Calculated properties

monoclinic ZrO₂(-111) with a bridging hydroxyl coverage of 4.5 OH/nm², reaction O-H* + Zr(NMe2)4 → O-Zr(NMe2)3* + HNMe2 (first ligand exchange), 1.33 nm² cell by HSE06-D3(BJ)//r2SCAN+rVV10 (remark: not checked against measurements) -> adsorption energy before reaction (negative if bound) -3.25 eV, reaction energy (from the separated reactants to the separated products) -3.03 eV, reaction energy (from the separated reactants to the separated products, at the best site found) -3.55 eV, reaction energy (from the separated reactants to the adsorbed products, before desorption) -3.67 eV, desorption energy of the gaseous product 0.64 eV
unpassivated clean InAs(110) surface, reaction Ga(CH3)3(g) → Ga(CH3)2* + CH3* (dissociative adsorption; Ga(CH3)2 goes to the As atom and CH3 to the In atom) at two bonded surface atoms (bare In and bare As), 1.57 nm² cell by ωB97M-V//r2SCAN+rVV10 (remark: not checked against measurements) -> adsorption energy before reaction (negative if bound) -1.01 eV, reaction energy (from the separated reactants to the product) -1.24 eV
α-cristobalite SiO₂(101) with 4.9 single Si-OH groups per nm², reaction O-Hf(OEt)3* + H2O → O-Hf(OH)(OEt)2* + EtOH (co-reactant's ligand exchange; following O-H* + Hf(OEt)4 → O-Hf(OEt)3* + EtOH; the grafted Hf is bonded to one O and one OH of the surface), 1.63 nm² cell by ωB97M-V//r2SCAN+rVV10 (remark: not checked against measurements) -> adsorption energy before reaction (negative if bound) -0.86 eV, reaction energy (from the separated reactants to the separated products) 0.54 eV, reaction energy (from the separated reactants to the separated products, at the best site found) 0.12 eV, reaction energy (from the separated reactants to the adsorbed products, before desorption) -0.62 eV, desorption energy of the gaseous product 1.16 eV
TiO₂ (rutile, P4₂/mnm, clean (110) surface), ligand transfer O* + Hacac → O-H* + acac*, which hands acac to a top Ti atom (originally bonded to 5 O), 1.15 nm² cell by RPBE//r2SCAN+rVV10 (remark: not checked against measurements; sensitive to the slab's thickness) -> adsorption energy before reaction (negative if bound) 0.16 eV, reaction energy (from the separated reactants to the product) -0.25 eV